When AsCuSe₄ (C2/m) (+3.6% shear strain between [100] and [010]) is calculated with HSE06, the density of states within about 0.2 eV of the Fermi level is 0.424 states/eV per atom. When AmF₂O₂Rb (R3̄m) (+1.5% biaxial strain in the (11-20) plane) is calculated with PBEsol (remark: doubtful), the density of states within about 0.2 eV of the Fermi level is 0.932 states/eV per atom and the spin polarisation near the Fermi level is 100 %. When Nb5MoSn2 (P-4m2) (-3% biaxial strain in the (001) plane) is calculated with SOGGA11, the density of states within about 0.2 eV of the Fermi level is 0.835 states/eV per atom, the energy relative to the unstrained cell is 34.45 meV/atom and the mean in-plane stress, positive in tension is -10.32 GPa. When CoLa₆Sn₂ (P6̄2m) (-1.5% biaxial strain in the (0001) plane) is calculated with PBEsol, the density of states within about 0.2 eV of the Fermi level is 1.288 states/eV per atom, the energy relative to the unstrained cell is 3.203 meV/atom and the mean in-plane stress, positive in tension is -1.238 GPa.